We ran OFR2 on Hg on the Ga site in CdGaNO (space group No. 29) (substitution level 1/8) and found that its net spin moment of the cell is 1 μB and its largest spin moment on one atom is 0.380 μB. We ran PBEsol on Cd on the Ni site in barium nickelate (space group No. 186) (substitution level 1/6) and found that its substitution energy is 3.0 eV. We ran HSE06 on Te on the In site in wolframite indium niobate (substitution level 1/4) and found that its theoretical widest gap near the Fermi level is 2.587 eV, its theoretical gap between filled and empty levels is 0.000 eV, its net spin moment of the cell is 1 μB and its largest spin moment on one atom is 0.186 μB. We ran r²SCAN on K on the Sr site in SrMg<sub>6</sub>Ag<sub>2</sub> (space group No. 123) (substitution level 1/4) and found that its mean distance from the doped site to its 16 nearest neighbours is 3.657 Å and its change in volume per atom is 0.496 %. We ran mTASK on Cs<sub>6</sub>AgAu<sub>3</sub>I<sub>2</sub> (space group No. 5) and found that its theoretical band gap is 4.0 eV. When a neutral vacant Te site (site 2 of 3) in Ge<sub>5</sub>Te<sub>6</sub> (space group No. 12) (calculated in a cell of 33 atoms) is calculated with HSE06, the density of states within about 0.4 eV of the Fermi level is 0.232 states/eV per atom. When Ni<sub>2</sub>Se<sub>3</sub> (space group No. 167) is calculated with vdW-DF-cx, the density of states within about 0.4 eV of the Fermi level is 0.614 states/eV per atom. When MgIn2ZnSn2 (space group Ibam) is calculated with PBEsol, the density of states within about 0.4 eV of the Fermi level is 0.388 states/eV per atom.